{"formula": "titanite-type CaGe2O5", "sg": "C2/c", "xc": "r2SCAN meta-GGA", "mean distance from Ge to its 4 nearest neighbours [Å]": 1.816}
{"formula": "monoclinic Mg2PbGeP2As2", "sg": "C2, #5", "xc": "r2SCAN meta-GGA", "mean distance from Ge to its 4 nearest neighbours [Å]": 2.387, "mean distance from Pb to its 4 nearest neighbours [Å]": 2.664}
{"formula": "monoclinic BaCaGeS4", "sg": "P2_1/m, #11", "xc": "r2SCAN meta-GGA", "mean distance from Ge to its 4 nearest neighbours [Å]": 2.205}
{"formula": "orthorhombic ordered Si0.5Ge0.5O2", "sg": "P222_1, #17", "case": "m/n superlattice, m = 2, n = 2", "xc": "r2SCAN meta-GGA", "mean distance from Ge to its 4 nearest neighbours [Å]": 1.738}
{"formula": "Mg2SnGeN4", "sg": "Pc", "xc": "r2SCAN meta-GGA", "mean distance from Ge to its 4 nearest neighbours [Å]": 1.870, "mean distance from Sn to its 4 nearest neighbours [Å]": 2.064}
{"formula": "monoclinic germania (GeO2)", "sg": "C2/c, #15", "xc": "r2SCAN meta-GGA", "mean distance from Ge to its 4 nearest neighbours [Å]": 1.740}
{"formula": "SnGe3", "sg": "Cm", "xc": "r2SCAN meta-GGA", "mean distance from Ge to its 4 nearest neighbours [Å]": 2.534}
{"formula": "monoclinic ordered Zn2Sn0.75Ge0.25O4", "sg": "Cm, #8", "xc": "HSE06 hybrid DFT", "mean distance from Ge to its 4 nearest neighbours [Å]": 1.778, "mean distance from Sn to its 4 nearest neighbours [Å]": 1.958}
{"formula": "monoclinic ordered Sn0.1Ge0.1Si0.8", "sg": "Cm, #8", "xc": "r2SCAN meta-GGA", "mean distance from Ge to its 4 nearest neighbours [Å]": 2.416, "mean distance from Sn to its 4 nearest neighbours [Å]": 2.561}
{"formula": "Sn6SiGe5", "sg": "Cm", "xc": "r2SCAN meta-GGA", "mean distance from Ge to its 4 nearest neighbours [Å]": 2.592, "mean distance from Si to its 4 nearest neighbours [Å]": 2.515}
{"formula": "monoclinic Si6CSn2Ge3", "sg": "C2, #5", "xc": "r2SCAN meta-GGA", "mean distance from Ge to its 4 nearest neighbours [Å]": 2.424, "mean distance from Sn to its 4 nearest neighbours [Å]": 2.556}
{"formula": "monoclinic Ca2Os2SiGeC", "sg": "Cm, #8", "xc": "r2SCAN meta-GGA", "mean distance from Ge to its 4 nearest neighbours [Å]": 2.545, "mean distance from Si to its 4 nearest neighbours [Å]": 2.474}
{"formula": "orthorhombic ordered Sn0.4Si0.2Ge0.4", "sg": "Imm2, #44", "xc": "r2SCAN meta-GGA", "mean distance from Ge to its 4 nearest neighbours [Å]": 2.573}
{"formula": "monoclinic Zr4Pt4PbGeSn2", "sg": "Cm, #8", "xc": "r2SCAN meta-GGA", "mean distance from Ge to its 4 nearest neighbours [Å]": 2.689, "mean distance from Pb to its 4 nearest neighbours [Å]": 2.809}
{"formula": "monoclinic ordered Sn0.25Si0.25Ge0.5", "sg": "Pm, #6", "xc": "r2SCAN meta-GGA", "mean distance from Ge to its 4 nearest neighbours [Å]": 2.529, "mean distance from Si to its 4 nearest neighbours [Å]": 2.486}
{"formula": "monoclinic ordered Zn2Sn0.25Ge0.75O4", "sg": "Cm, #8", "xc": "HSE06 hybrid DFT", "mean distance from Ge to its 4 nearest neighbours [Å]": 1.774, "mean distance from Sn to its 4 nearest neighbours [Å]": 1.950}